{"formula": "LaScNb2O8", "sg": "Cm", "xc": "SevenNet-l3i5 (machine-learned potential)", "bulk elastic modulus [GPa]": 79}
{"formula": "Cd8S3SeTe4", "sg": "P3m1", "xc": "SevenNet-0 (machine-learned potential)", "bulk elastic modulus [GPa]": 38}
{"formula": "Ge2Si2TiV", "sg": "F222", "xc": "PBEsol", "bulk elastic modulus [GPa]": 153}
{"formula": "CuAu-ordered Ga2AsP", "sg": "P-4m2", "xc": "GFN1-xTB (tight binding)", "bulk elastic modulus [GPa]": 63}
{"formula": "ordered CoSi0.25Ge0.75", "sg": "Cm", "xc": "SevenNet-l3i5 (machine-learned potential)", "bulk elastic modulus [GPa]": 156}
{"formula": "AlGa3SbAs3", "sg": "R3m", "xc": "MACE-MPA-0+D3(BJ) (machine-learned potential)", "bulk elastic modulus [GPa]": 67}
{"formula": "ordered InP0.5As0.5", "sg": "R-3m", "xc": "PET-OMat-S (machine-learned potential)", "bulk elastic modulus [GPa]": 60}
{"formula": "Ge2MgO5", "sg": "Cmcm", "xc": "SevenNet-l3i5 (machine-learned potential)", "bulk elastic modulus [GPa]": 159}
{"formula": "Al2As3Ga2Sb", "sg": "Fmm2", "xc": "PET-OMAD-S (machine-learned potential)", "bulk elastic modulus [GPa]": 61}
{"formula": "ordered PdAs1.5P0.5", "sg": "P1", "xc": "LDA", "bulk elastic modulus [GPa]": 104}
{"formula": "Sb4Se3Te3", "sg": "C2/m", "xc": "PBE", "bulk elastic modulus [GPa]": 16}
{"formula": "CoFe2Ni", "sg": "Pmmm", "xc": "PBEsol", "bulk elastic modulus [GPa]": 188}